{"compound": "CaRh2GaSi", "space_group": "P4/nmm", "system": "Tl substituting for Ga, 1 in 6", "method": "r²SCAN+SOC", "mean density of states in a window of roughly ±0.4 eV centred on E_F [states/eV per atom]": 0.360}
{"compound": "K2NaLiTe2", "space_group": "P-4m2", "system": "neutral Na-on-Li antisite, 48-atom cell", "method": "DD-r²SCANH", "calculated max. energy gap near E_F [eV]": 4.050, "calculated electronic gap between occupied and empty levels [eV]": 4.050}